Calculated properties

r2SCAN meta-GGA run on tetragonal Ta2Ba3O7 [I4/mmm] finished: bulk modulus B = 148 GPa
DFT-LDA run on monoclinic Ag2S [P21/c] finished: bulk modulus B = 64 GPa
r2SCAN meta-GGA run on LiSm2IrO6 [P21/c] finished: bulk modulus B = 131 GPa
r2SCAN meta-GGA run on Ba3IrN3 [P63/m] finished: bulk modulus B = 57 GPa
r2SCAN+rVV10 run on orthorhombic AlMgSc3 [Cmcm] finished: bulk modulus B = 64 GPa
r2SCAN+U run on orthorhombic NiMgGeO4 [Imma] finished: bulk modulus B = 192 GPa
r2SCAN meta-GGA run on monoclinic Hf3Sc2BN4 [C2/m] finished: bulk modulus B = 227 GPa
r2SCAN meta-GGA run on tetragonal Ga2Ta3Hf [P4/mmm] finished: bulk modulus B = 167 GPa
r2SCAN meta-GGA run on monoclinic Ga2Zr4S [C2/m] finished: bulk modulus B = 123 GPa
r2SCAN+rVV10 run on orthorhombic AlSr3As3 [Cmce] finished: bulk modulus B = 48 GPa
r2SCAN meta-GGA run on monoclinic Ti2K6O7 [P21/c] finished: bulk modulus B = 37 GPa
r2SCAN meta-GGA run on trigonal AlSc35Sb18P18 [P3m1] finished: bulk modulus B = 85 GPa
r2SCAN+rVV10 run on tetragonal Rb4OI2 [I4/mmm] finished: bulk modulus B = 16 GPa
r2SCAN+U run on triclinic FeLi3HP2O8 [P-1] finished: bulk modulus B = 83 GPa
r2SCAN meta-GGA run on tetragonal NiEuN [P42/mmc] finished: bulk modulus B = 117 GPa
DFT-LDA run on orthorhombic Zr2HfN [Cmc21] finished: bulk modulus B = 148 GPa